Simulation summary

r2SCAN+rVV10//rev-vdW-DF2 run on the reaction CO* → C* + O* on Ru(0001) precovered with 9.8 CO per nm², 1.02 nm² cell (remark: the same calculation in rev-vdW-DF2 missed its lab check on clean surfaces' barriers) finished: E_a from the adsorbed reactant = 2.50 eV, transition-state energy relative to the separately adsorbed products = 2.12 eV, transition-state energy referenced to the vapour-phase reactant = 0.66 eV, E_TS(covered) − E_TS(clean), both relative to the gas phase = 0.81 eV